{"formula": "PbCdZnSe3", "sg": "P3m1", "xc": "HSE", "energy of formation [eV/atom]": -0.6}
{"formula": "rhombohedral AgS₂Sm", "sg": "#166", "xc": "GGA-PBEsol", "net moment [μB/atom]": 1.2}
{"formula": "ScGa2", "sg": "Cmcm", "xc": "GAM", "remark": "doubtful: it relaxed to a cell whose proportions differ from the given one's by over 8%", "energy of formation [eV/atom]": -0.5}
{"formula": "orthorhombic F₆NO₂Pt", "sg": "#65", "case": "P = 4 GPa", "xc": "r²SCAN+D3(BJ)", "longest distance from O to its first shell of neighbours [Å]": 1.130, "change in volume [%]": -9.496}
{"formula": "cubic Rh₇Si", "sg": "#225", "xc": "r²SCAN", "Poisson's ratio (Hill average)": 0.274, "longitudinal speed of sound in a polycrystal [km/s]": 6.409, "transverse speed of sound in a polycrystal [km/s]": 3.574, "elastic Debye temperature [K]": 497.1}
{"formula": "orthorhombic FO₂Pd", "sg": "#20", "case": "under biaxial strain of +1.5% in the (010) plane", "xc": "HSE", "calculated band gap [eV]": 0.0}
{"formula": "orthorhombic Se₂Sr", "sg": "#62", "xc": "MACE-MPA-0 (machine-learned potential)", "remark": "doubtful", "volume [Å³/atom]": 30}
{"formula": "tetragonal Li₅NiTi₂", "sg": "#139", "xc": "r²SCAN+rVV10", "calculated band gap [eV]": 0.0}
{"formula": "orthorhombic CdK₂SiTe₄", "sg": "#42", "case": "(010) plane strained biaxially by +2.25%, remaining dimensions unchanged", "xc": "r²SCAN", "hole mass (harmonic mean over directions) [m_e]": 0.657, "energy relative to the unstrained cell [meV/atom]": 5.051, "mean in-plane stress, positive in tension [GPa]": 1.023}
{"formula": "triclinic C₁₀H₁₈Br₂N₄S₂Sn", "sg": "#2", "xc": "DD-PBE0", "calculated band gap [eV]": 5.7}
{"formula": "orthorhombic Mo₂Si₄TaTi", "sg": "#25", "xc": "SevenNet-0 (machine-learned potential)", "energy of formation [eV/atom]": -0.5}
{"formula": "MnFe4PdPt2", "sg": "Pmmm", "xc": "MACE-MPA-0 (machine-learned potential)", "shear modulus (Hill average) [GPa]": 73.48, "Young's modulus (Hill average) [GPa]": 191.2, "Poisson's ratio (Hill average)": 0.301, "longitudinal speed of sound in a polycrystal [km/s]": 4.690, "transverse speed of sound in a polycrystal [km/s]": 2.501, "elastic Debye temperature [K]": 347.7}